DFT results

1. bare W(110) vs. amorphous Si$_{3}$N$_{4}$, NH$_{2}$ and NH densities 4.3 and 4.3 nm⁻², initial uptake of MoCl5 after the inhibitor pyrrole (100 Pa; a full layer wherever it stays), at 10 Pa precursor: transition-state theory on optB88-vdW//r2SCAN+rVV10 (no better than guessing on published processes) (remark: r2SCAN+rVV10 missed its lab check on sticking probabilities; first steps on ideal surfaces, not a film's selectivity; one patch of a glass that a learned potential made; the limits are for a further step that takes 1 s or no time; the slab has a lower form; this approach missed its lab check on selectivity; uptake on Si3N4 is rough; uptake on W(110) is rough) lower limit of the common logarithm of the W(110)-to-Si$_{3}$N$_{4}$ uptake-rate ratio at 400 °C -1.3, upper end of the range of log10(rate on W(110) / rate on Si$_{3}$N$_{4}$) for uptake at 400 °C 0.0